{"compound": "IrCu₂O₅", "space_group": "C2/c", "system": "nitrogen substituting for oxygen (N_{O}) (2-fold site), 1/30 substitution", "method": "PBEsol", "D(E) averaged from about 0.4 eV below to about 0.4 eV above E_F [states/eV per atom]": 0.673}
{"compound": "TaFeGe", "space_group": "Pnma", "method": "r2SCAN", "D(E) averaged from about 0.4 eV below to about 0.4 eV above E_F [states/eV per atom]": 0.671}
{"compound": "Ca₈PtIn₂", "space_group": "P1̄", "system": "tin substituting for indium (Sn_{In}), 1/6 substitution", "method": "vdW-DF-cx", "D(E) averaged from about 0.4 eV below to about 0.4 eV above E_F [states/eV per atom]": 0.694}
{"compound": "purple plague (AuAl₂)", "space_group": "Fm3̄m", "method": "r2SCAN+rVV10", "D(E) averaged from about 0.4 eV below to about 0.4 eV above E_F [states/eV per atom]": 0.273}
{"compound": "La6As3TeSe2", "space_group": "P-1", "system": "S substituting for Se, 1 in 6", "method": "HSE12s", "D(E) averaged from about 0.4 eV below to about 0.4 eV above E_F [states/eV per atom]": 0.329}
{"compound": "Y₅S₇", "space_group": "C2/m", "system": "neutral yttrium vacancy defect (Vac_{Y}) (site 3 of 3), 36-atom supercell", "method": "LDA", "D(E) averaged from about 0.4 eV below to about 0.4 eV above E_F [states/eV per atom]": 0.020}
{"compound": "PdNF", "space_group": "P-1", "system": "neutral Pd vacancy, 36-atom cell", "method": "WC", "D(E) averaged from about 0.4 eV below to about 0.4 eV above E_F [states/eV per atom]": 0.270}
{"compound": "Sc₂VPt₉", "space_group": "P4/mmm", "system": "neutral platinum vacancy defect (Va_{Pt}) (site 2 of 4), 24-atom supercell", "method": "r2SCAN", "D(E) averaged from about 0.4 eV below to about 0.4 eV above E_F [states/eV per atom]": 0.581, "spin polarization near the Fermi level [%]": 21.60}
{"compound": "θ-TaN", "space_group": "P6̄m2", "system": "titanium substituting for tantalum (Ti_{Ta}), 1/18 substitution", "method": "r2SCAN+SOC", "D(E) averaged from about 0.4 eV below to about 0.4 eV above E_F [states/eV per atom]": 0.225}
{"compound": "Y₇Pt₂Se₂", "space_group": "Imm2", "system": "neutral yttrium vacancy defect (Vac_{Y}) (next to 2 Pt and 2 Se), 33-atom supercell", "method": "r2SCAN", "D(E) averaged from about 0.4 eV below to about 0.4 eV above E_F [states/eV per atom]": 0.763}
{"compound": "marcasite-type RuN₂", "system": "tungsten substituting for ruthenium (W_{Ru}), 1/8 substitution", "method": "optPBE-vdW", "D(E) averaged from about 0.4 eV below to about 0.4 eV above E_F [states/eV per atom]": 0.416}
{"compound": "Ir4Rh2Co2Al7Ga", "space_group": "R-3m", "system": "far pair", "method": "r2SCAN+SOC", "remark": "doubtful", "D(E) averaged from about 0.4 eV below to about 0.4 eV above E_F [states/eV per atom]": 0.370}